Simulation summary

One impact of a neutral 25 eV He atom on Cl/Si(100)-(2×1) (two Cl per dimer, one on each atom) (0° incidence (along the normal), aimed 0.1 Å from the top Si atom, passing an Cl 1.9 Å above the top at 0.75 Å and an Si at the top at 0.10 Å, slab temperature 0 K, at the time the force on the projectile peaks) was studied in r2SCAN molecular dynamics (remark: one trajectory, not a mean), where its F_projectile equals 42.5 eV/Å, its nearest-neighbour projectile–Si separation dNN equals 0.93 Å, its depth z of the projectile (z = 0 at the topmost host atom, z > 0 below) equals 0.13 Å and its projectile kinetic energy Ek equals 0.61 eV.